| crystal | symmetry | method | αV/3 at 300 K (r2SCAN, full QHA) [ppm/°C] | proportion of the positive part of the thermal expansion coefficient α at 300 K cancelled by phonons with Grüneisen parameter γ < 0, from the r2SCAN functional [%] | minimum eigenvalue of the thermal expansion tensor at T = 300 K calculated with r2SCAN [ppm/°C] | r2SCAN linear thermal expansion coefficient (LTEC) along the direction of maximum expansion at 300 K [ppm/°C] | thermal expansion coefficient along the axis of lowest expansion at 300 K from dispersion-corrected r2SCAN [ppm/°C] |
|---|---|---|---|---|---|---|---|
| LiAlSe2 | I-42d | r²SCAN+rVV10 | 10.6 | 8 | -7.3 | 18.8 | -7.3 |